Computed values

Formula	Space group	Theory	Formation energy [eV/atom]
tetragonal Co2NiW	P4/mmm	r²SCAN	0.12
orthorhombic Co2Fe3MnPt4	Pmm2	PET-OMat-S (machine-learned potential)	-0.13